{"formula": "monoclinic CrMo5N6", "sg": "C2/m, monoclinic", "xc": "PBEsol+SOC", "net magnetic moment [μB/atom]": 0.26}
{"formula": "monoclinic Os3Pd4", "sg": "C2/m, monoclinic", "xc": "r2SCAN", "density [g/cm³]": 16.35, "mean distance to the nearest neighbour [Å]": 2.638, "lattice constant a [Å]": 8.695, "lattice constant b [Å]": 3.827, "lattice constant c [Å]": 6.143, "β of the conventional cell [°]": 98.14}
{"formula": "monoclinic BaGaPd", "sg": "P21/c, monoclinic", "xc": "r2SCAN", "mean distance from the Ba site to its 13 nearest neighbours [Å]": 3.652}
{"formula": "ScHf2Fe9", "sg": "R-3m", "case": "-3% uniaxial strain along [0001]", "xc": "vdW-DF2", "density of states within about 0.4 eV of the Fermi level [states/eV per atom]": 1.164, "spin polarisation near the Fermi level [%]": -11.57, "largest spin moment on one atom [μB]": 1.634}